{"formula": "zinc-blende SiGe", "sg": "F-43m", "case": "P on Ge's site next to interstitial O, an ordered alloy, charge 0, spin 1/2, about Cs symmetry, nucleus: O with 1 P at 1.59 Å and 1 Si at 1.64 Å, part of the defect, 1.59 Å from the atom with the most spin", "xc": "hybrid DFT (HSE06)", "remark": "this charge is never the stable one; probably depends on the cell's size; sensitive to the k-mesh", "p contribution to the site's PAW-sphere spin magnetisation [electrons]": -0.001}